Computed values

Q: What does r2SCAN give for intermetallic HfAuGa (P-6m2, hexagonal)?
A: The incompressibility is 146 GPa.

Q: What does r2SCAN give for perovskite PdEuH3?
A: The incompressibility is 95 GPa.